First-principles data

| compound | system | functional | remark | orders of magnitude in uptake-rate ratio, TiN(100) over Si3N4, at 250 °C | orders of magnitude in uptake-rate ratio, TiN(100) over Si3N4, at 350 °C |
|---|---|---|---|---|---|
| bare TiN(100) versus amorphous Si3N4 with 4.3 NH2 and 4.3 NH per nm² | initial uptake of (2,4-dimethylpentadienyl)(ethylcyclopentadienyl)ruthenium after the inhibitor aniline (100 Pa; a full layer wherever it stays), precursor at 10 Pa | transition-state theory on optB88-vdW//r2SCAN+rVV10 (no better than guessing on published processes) | r2SCAN+rVV10 missed its lab check on sticking probabilities; first steps on ideal surfaces, not a film's selectivity; one patch of a glass that a learned potential made; the slab has a lower form; this approach missed its lab check on selectivity; uptake on Si3N4 may be too low; uptake on TiN(100) is rough | -40.3 | -34.8 |